Simulation summary

Formula & Symmetry & System & Theory & Remark & Core-level S 2p binding-energy shift (relative to the perfect crystal) [eV] \\
\hline
2H-WS2 & P63/mmc & Ta on W's site next to a vacancy of S, 2H polytype, at the measured lattice, charge -1, atom: S with 2 W at 2.38 Å and 1 Ta at 2.41 Å, 2.4 Å from the defect & HSE06 ΔSCF on r2SCAN geometries & such values missed their lab check, which had only other elements & -0.84 \\